Simulation summary

| crystal | method | result |
|---|---|---|
| S migration along the O-Si⁴⁺-O path in amorphous SiO2 (model C, around site 141, Si-O-Si angles 165° and 127°) | PET-MAD (a learned potential) | formation energy relative to the atom in crystalline Si 2.54 eV; energy change in the hop -0.163 eV |
| B jump along Ge-O-C, with Ge replacing Si(II) and C replacing Si(III), across the 148° Si-O-Si linkage no. 19 in model B of the Si(001)–SiO2 interface at a strain of +2.0% | PET-MAD (a learned potential) | formation energy relative to the atom in crystalline Si 1.47 eV; energy change in the hop -0.867 eV |
| Pd hopping along Si⁰-Si³⁺-S(for O) at a Si(111)/SiO2 interface, model E (entry 1: Si-Si 2.33 Å, Si-O-Si 114°) at -1.5% strain | PET-MAD (a learned potential) | formation energy relative to the atom in crystalline Si 3.76 eV; migration barrier 0.178 eV |
| silicon migration across the C–O–Si⁴⁺ bridge (no. 19, carbon in place of Si²⁺, Si–O–Si = 144°) in model A of the interface between (001) silicon and SiO2 | HSE06 (VASP, on a learned potential's structure, mesh: 2) | formation energy relative to the atom in crystalline Si 1.29 eV; energy change in the hop 2.18 eV |
| O hopping along Si²⁺-NH(for O)-Si⁴⁺ at a Si(001)/SiO2 interface, model B (across 22: Si-O-Si 151°) at +1.5% strain | r2SCAN (VASP, on a learned potential's structure) | formation energy relative to the atom in crystalline Si 2.44 eV; migration barrier 1.59 eV |
| O hopping along Ge(for Si³⁺)-CH2(for O)-Si⁴⁺ at a Si(001)/SiO2 interface, model A (across 1: Si-O-Si 118°) | PET-MAD (a learned potential) | formation energy relative to the atom in crystalline Si 1.80 eV; migration barrier 1.01 eV |
| Si⁰–Si³⁺–O diffusion step of silicon at the interface between (110)-oriented silicon and SiO2 (structural model D, entry 18, 2.36 Å Si–Si separation, 129° Si–O–Si angle) | HSE06 | formation energy relative to the atom in crystalline Si 2.59 eV; energy change in the hop 0.510 eV; migration barrier 1.60 eV |
| P hopping along Si²⁺-O-Si²⁺ at a thick Si(001)/SiO2 interface, model D (across 19: Si-O-Si 147°) at +0.5% strain | HSE06 | formation energy relative to the atom in crystalline Si 2.58 eV; energy change in the hop 0.00290 eV |
| Se hopping along Si⁴⁺-O-Al(for Si⁴⁺) in amorphous SiO2, model B (across 2: Si-O-Si 117°) | r2SCAN (CP2K, relaxed) | formation energy relative to the atom in crystalline Si -0.0378 eV; energy change in the hop -1.43 eV |
| Si(II)-O-Ge migration pathway for silicon at the SiO2/Si(110) interface strained by +4.0% (Ge substituted for Si(III), model D, across 12, Si-O-Si = 134°) | PET-MAD (a learned potential) | formation energy relative to the atom in crystalline Si 2.73 eV; energy change in the hop -0.433 eV |
| Si(110)–SiO2 interface model C with C migrating via Si³⁺–O–Ge_Si (substitutional Ge at the Si⁴⁺ position, crossing no. 13, θ(Si–O–Si) = 136°, ε = +3.2%) | PET-MAD (a learned potential) | formation energy relative to the atom in crystalline Si 3.73 eV; energy change in the hop -1.20 eV |
| aluminum diffusion via the O-Si⁴⁺-O path at a thick, rough Si(001)/SiO2 interface strained by -1.4% (model C, around site 14, Si-O-Si bond angles of 132° and 160°) | HSE06 (VASP, on relaxed structures) | formation energy relative to the atom in crystalline Si 1.97 eV; migration barrier 2.27 eV |